Task: estimate the PET-MAD-S 1.6 (machine-learned potential) result for a neutral missing lithium atom in LiC6 [P6/mmm] (-3% biaxial (0001) strain, 42-atom supercell, C-rich conditions).
Answer: E_f -0.47 eV

Task: estimate the LDA result for a (1 0 0) slab of Ga2SeS [Pmn21] (5.6 Å thick layer).
Answer: E_vac − E_CBM 5.24 eV

Task: estimate the HSE result for tellurium incorporated on the bismuth sublattice in Li6SbBi [R-3m] (in-plane biaxial strain of -0.5%, (0001) orientation (pseudocubic {111}), 1-in-4 substitution).
Answer: calculated highest occupied to lowest unoccupied eigenvalue gap 0.000 eV

Task: estimate the LDA result for silicon incorporated on the germanium sublattice in GeC7 [P-43m] (on 1 of 8 sublattice sites).
Answer: lattice parameter a 3.814 Å, average distance from the dopant site to its 4 nearest neighbors 1.753 Å and volumetric strain based on volume per atom -0.453 %

Q: What does PBE+D3(BJ) give for a neutral missing sulfur atom in TaMoS2Se2 [P-6m2] (periodic cell with 24 atoms)?
A: The density of states N(E) averaged over approximately EF ± 0.4 eV is 0.251 states/eV per atom.

Q: What does TPSS give for a (0 0 1) slab of In2PAs [P213] (11.1 Å thick layer) (remark: doubtful: it includes the strain energy of another functional's geometry)?
A: The surface energy per unit area is 0.41 J m⁻².

Experimentally, undoped SiC (4H, P63mc) has a band gap of 3.2 eV (298 K).
Q: What does HSE give for neutral antisite silicon on the carbon sublattice (site 1 of 2) in 4H-SiC (periodic cell with 32 atoms)?
A: The calculated maximum bandgap in the neighbourhood of the Fermi energy is 1.322 eV and the calculated highest occupied to lowest unoccupied eigenvalue gap is 1.322 eV.

Q: What does GGA-PBE give for CdHg2Te3 [Imm2] (remark: doubtful: it includes the strain energy of another functional's geometry)?
A: The enthalpy of formation is -0.23 eV per atom.

Q: What does PW91 give for LaBi3Sc2Al2O12 [P-4] (remark: doubtful: it includes the strain energy of another functional's geometry)?
A: The enthalpy of mixing ΔH_mix from the I4/m end members La2ScAlO6 and Bi2ScAlO6 is -0.665 meV per atom.

Task: estimate the HSE result for a (11-20) slab of Pb2SSe [R-3m] (8.6 Å thick layer).
Answer: ionization energy 5.09 eV

Q: What does MACE-MPA-0 (machine-learned potential) give for cadmium incorporated on the aluminum sublattice in zinc blende AlAs [F-43m] (on 1 of 27 sublattice sites)?
A: The substitutional energy is 1.21 eV.

Q: What does HSE give for magnesium incorporated on the zinc sublattice (site 2 of 3) in Cd2Zn3S5 [Cm] (on 1 of 9 sublattice sites)?
A: The calculated maximum bandgap in the neighbourhood of the Fermi energy is 2.698 eV and the calculated highest occupied to lowest unoccupied eigenvalue gap is 2.698 eV.

Task: estimate the GGA-PBEsol result for a (0 0 1) slab of thenardite (Na2SO4) (6.2 Å thick layer).
Answer: ionization energy 7.02 eV

Task: estimate the SevenNet-0 (machine-learned potential) result for AlZn [Pmma].
Answer: volume 16.0 Å3/atom

Task: estimate the LDA result for a sheet of GeTe [Ibam] (1L).
Answer: ionization energy 4.91 eV

Experimentally, SnO2 (P42/mnm) has an electron affinity of 4.9 eV.
Task: estimate the GGA-PBEsol result for the (110) surface of rutile SnO2 [P42/mnm] (10.1 Å film).
Answer: E_vac − E_CBM 6.50 eV